orthorhombic MoRe2B (Cmcm, No. 63); DFT (PBEsol); ρ(300 K) 32 μΩ-cm
tetragonal PrRu2Si2 (I4/mmm, No. 139); DFT (r2SCAN); ρ(300 K) 14 μΩ-cm
rhombohedral Ti2CN (R-3m, No. 166); DFT (PBEsol); ρ(300 K) 12 μΩ-cm